{"formula": "Zr2N2O", "sg": "I4/mmm", "case": "at 1.5 GPa", "xc": "PBEsol", "lattice constant a [Å]": 3.976, "lattice constant c [Å]": 11.00, "density [g/cm³]": 4.324, "mean distance to the nearest neighbour [Å]": 2.029, "shortest distance from N to its first shell of neighbours [Å]": 2.142, "longest distance from N to its first shell of neighbours [Å]": 2.142}